Computed values

Cs3Bi3S3Te2Se in Cm, no. 8
functional: WC
remark: doubtful: it includes the strain energy of another functional's geometry
mixing energy relative to CsBiSTe and CsBiSSe in the R3m structure: 9.212 meV atom⁻¹